Compound	System	Method	Si-N distance (bond to the leaving group) [Å]	Magnitude of the imaginary frequency [cm-1]
the second transition state in the aqueous cleavage of the Si-N bond of Si(SiH3)2(NH2)-NHSiH3 (a cluster model of silicon-rich nitride) by HF with H3O⁺	3 further explicit waters, etchant at 1 mol/L, its parts already together, associative path; at this point: H transfer	B3LYP-D4/C-PCM	1.819	935